{"formula": "Au₂GdGe₂", "sg": "#139", "xc": "DFT (r2SCAN)", "magnetic moment [μB per atom]": 0.00}
{"formula": "RbTe₂Tl", "sg": "#140", "xc": "DFT (PBE)", "computed least direct gap [eV]": 0.52}
{"formula": "KMoBr4", "sg": "Cmcm", "xc": "r2SCAN+rVV10", "magnetic moment [μB per atom]": 0.00}
{"formula": "copper(II) hexafluorozirconate (CuZrF₆)", "sg": "#139", "xc": "DFT (r2SCAN)", "density [g/cm³]": 3.42, "energy above competing phases [meV/atom]": 51, "cohesive energy [eV/atom]": 5.02}
{"formula": "BrClPd", "sg": "#11", "xc": "r2SCAN+rVV10", "magnetic moment [μB per atom]": 0.00}
{"formula": "Br₅Cs₂Tc", "sg": "#123", "xc": "r2SCAN+rVV10", "formation energy [eV per atom]": -1.32}
{"formula": "CoF3", "sg": "I4/mcm", "xc": "r2SCAN+U", "computed least direct gap [eV]": 2.45}
{"formula": "AgCsPdTe₂", "sg": "#10", "xc": "DFT (r2SCAN)", "volume [Å³ per atom]": 31.5}